DFT results

ScTe (scandium monotelluride) (P63/mmc), +3% strain applied along the [0001] axis; DFT (r2SCAN); mean transverse strain ε_trans: -1.153 %
CrSi2 (Fm-3m); AM05 (remark: doubtful: it includes the strain energy of another functional's geometry); total energy with respect to the P6422 structure: 670.9 meV atom⁻¹
HfSnS3Se (P3m1); optB86b-vdW; calculated Eg (direct): 1.141 eV
ordered In0.2Ga0.6Al0.2P (R3m), (0001) biaxial strain, ε = +2.25%; HSE03; calculated Eg (direct): 1.653 eV
IrPtGeSi (Pm), (001) biaxial strain, ε = +3.6%; DFT (PBE); lattice parameter a: 5.726 Å; b: 3.765 Å; unit-cell parameter c: 6.007 Å; crystal density: 12.51 g/cm³; mean NN distance: 2.456 Å; shortest Si–neighbor distance in the first coordination shell: 2.410 Å
IrWO5 (Amm2), -0.8% biaxial strain in the (001) plane; DFT (PBEsol); cell volume per atom: 13 Å^3/atom
ordered Ga0.5Al0.5As (P3m1); PET-OMAD-S (machine-learned potential); cell volume per atom: 23 Å^3/atom
ordered AlSe0.5S0.5 (P-6m2), (0001) biaxial strain, ε = +0.75%; GW (G0W0 from PBE); calculated band-gap energy: 2.2 eV
GaBP2 (P3m1), +1% biaxial strain in the (0001) plane; SevenNet-0 (machine-learned potential); cell volume per atom: 16 Å^3/atom
In2BAlSbAs3 (Cm); DFT (PBEsol); mean bond length between the B site and its 4 nearest neighbours: 2.271 Å
Ga2AlAs2Sb (Imm2); DFT-LDA (remark: without LO-TO splitting); top zone-centre optical mode: 363 cm⁻¹
Sc2InAlN4 (Pmmm), at 10 GPa; hybrid DFT (HSE06); calculated Eg (direct): 1.962 eV